Computed values

Calculations on a C atom (in C10H24N3W; bonded to N and 3 C; one of 2 alike) of reacted W(NtBu)2(NMe2)2 (split into C10H24N3W (on Ru) and C2H6N (on Ru)) on clean Ru(0001) (surface coverage 0.63 nm⁻²) with r2SCAN on r2SCAN+rVV10 geometries (remark: other products may be lower) yield a Bader charge on C in the ground state of 0.43 e, a Q_Bader of C (final state, incl. core-hole charge) of -0.69 e, an increase in the adsorbate's Bader electron population with the core hole (an overestimate of the charge transfer) of 0.66 and a CLS_max − CLS_min for C 1s over like atoms (initial state) of 0.06 eV.